Calculated properties

When rhombohedral SrCa3MgIn3 (R3m) is calculated with DFT-r2SCAN, the transverse speed of sound in a polycrystal is 2.294 km/s and the elastic Debye temperature is 243.7 K.
When the neutral point defect V_Al in trigonal In5AlP5Sb (P3m1) (vs. pure elements, 48 atoms/cell) is calculated with r2SCAN+D3(BJ)-ATM, the formation energy is 4.1 eV.
We ran HISS on the point defect Te_Se (site 1 of 3) in monoclinic Cr7Se8 (C2/m) (1 out of 16) and found that its net spin moment of the cell is 6.406 μB and its largest spin moment on one atom is 3.529 μB.
We ran DFT-HSE06 on the (010) surface of Co7Ga3 (C2/m) (8.1 Å film) (remark: doubtful: the cells may be in different spin or electronic states, so their differences needn't come from the stated change) and found that its net magnetic moment is 1.3 μB/atom.